Crystal, Symmetry, Method, Formation energy referenced to the P63mc phases of ZnS and CdS [meV atom⁻¹]
ZnCd2S3 (zinc cadmium sulfide), Cmc21, Stillinger-Weber (force field), 10.25